Simulation summary

When monoclinic Sc$_5$S$_2$ in C2/c is calculated with linear response in r²SCAN, the electron-phonon coupling λ is 0.54.
When tetragonal HfZr$_5$Zn$_4$ in P4mm is calculated with linear response in r²SCAN, the electron-phonon coupling λ is 0.37.
When Ti4ZnN2 in Cmcm is calculated with linear response in r²SCAN, the electron-phonon coupling λ is 0.24.
When Zr4ZnGa3 in Imm2 is calculated with linear response in r²SCAN, the electron-phonon coupling λ is 0.48.
We ran linear response in r²SCAN on orthorhombic Y$_5$As$_4$S in Immm and found that its electron-phonon coupling λ is 0.17.
We ran linear response in r²SCAN on Mo2AlC MAX phase in P63/mmc and found that its electron-phonon coupling λ is 0.38.
When orthorhombic Sc$_3$Bi$_2$Se in Fddd is calculated with linear response in r²SCAN, the electron-phonon coupling λ is 0.28.
We ran linear response in r²SCAN on orthorhombic Ir$_2$ZrSi in Cmcm and found that its electron-phonon coupling λ is 0.46.
When rhombohedral La$_2$SeCl$_2$ in R$\bar{3}$m is calculated with linear response in r²SCAN, the electron-phonon coupling λ is 0.49.
When trigonal La$_3$Al$_4$Si$_6$ in P$\bar{3}$m1 is calculated with linear response in r²SCAN, the electron-phonon coupling λ is 0.38.
When orthorhombic Pr$_3$GaGe$_3$ in Imm2 is calculated with linear response in r²SCAN, the electron-phonon coupling λ is 0.42.
We ran linear response in r²SCAN on orthorhombic SrZnGe$_2$ in Cmcm and found that its electron-phonon coupling λ is 0.65.